Simulation summary

Crystal, Space group, Theory, Total magnetic moment per atom [μB/atom]
LiCuAl2S4, "P21, #4", DFT-r2SCAN, 0.00